Relaxed structures from a DFT study of a 4-layer stack of GaS in AbbA CaaC AbbA BaaB stacking; sites lettered from the bottom, anions in capitals

They can include metastable forms, forms that only their symmetry keeps from distorting, and reference structures, such as a clean host or a free molecule. Many lattices were held, and may come from another functional.

A free-standing sheet (8 Ga and 8 S atoms), relaxed in r2SCAN+rVV10:
16
Lattice="3.0972 -1.7882 0 3.0972 1.7882 0 0 0 42" pbc="T T F"
S 0 0 7.04
Ga 2.065 0 8.117
Ga 2.065 0 10.555
S 0 0 11.63
S 4.13 0 14.816
Ga 0 0 15.892
Ga 0 0 18.329
S 4.13 0 19.404
S 0 0 22.585
Ga 2.065 0 23.66
Ga 2.065 0 26.097
S 0 0 27.173
S 2.065 0 30.381
Ga 0 0 31.457
Ga 0 0 33.894
S 2.065 0 34.971

A free-standing sheet (8 Ga and 8 S atoms), relaxed in rev-vdW-DF2:
16
Lattice="3.1181 -1.8002 0 3.1181 1.8002 0 0 0 43" pbc="T T F"
S 0 0 7.516
Ga 2.079 0 8.609
Ga 2.079 0 11.063
S 0 0 12.156
S 4.157 0 15.289
Ga 0 0 16.383
Ga 0 0 18.837
S 4.157 0 19.93
S 0 0 23.056
Ga 2.079 0 24.149
Ga 2.079 0 26.603
S 0 0 27.696
S 2.079 0 30.858
Ga 0 0 31.952
Ga 0 0 34.406
S 2.079 0 35.499

A free-standing sheet (8 Ga and 8 S atoms), relaxed in optB86b-vdW:
16
Lattice="3.1107 -1.796 0 3.1107 1.796 0 0 0 43" pbc="T T F"
S 0 0 7.523
Ga 2.074 0 8.619
Ga 2.074 0 11.068
S 0 0 12.164
S 4.148 0 15.29
Ga 0 0 16.386
Ga 0 0 18.835
S 4.148 0 19.931
S 0 0 23.053
Ga 2.074 0 24.148
Ga 2.074 0 26.598
S 0 0 27.694
S 2.074 0 30.852
Ga 0 0 31.948
Ga 0 0 34.397
S 2.074 0 35.493

A free-standing sheet (8 Ga and 8 S atoms), relaxed in LDA:
16
Lattice="3.059 -1.7661 0 3.059 1.7661 0 0 0 42" pbc="T T F"
S 0 0 7.321
Ga 2.039 0 8.404
Ga 2.039 0 10.813
S 0 0 11.897
S 4.079 0 14.907
Ga 0 0 15.991
Ga 0 0 18.4
S 4.079 0 19.484
S 0 0 22.492
Ga 2.039 0 23.575
Ga 2.039 0 25.985
S 0 0 27.069
S 2.039 0 30.127
Ga 0 0 31.211
Ga 0 0 33.621
S 2.039 0 34.703
